Computed values

HSE06 gives Mg2HfTiN4 in P1 (remark: doubtful: the cells may differ in a second way, such as a distortion that only some of them made, so their differences needn't come from the stated change) an E − E(P2/m ordering) of -5.725 meV per atom.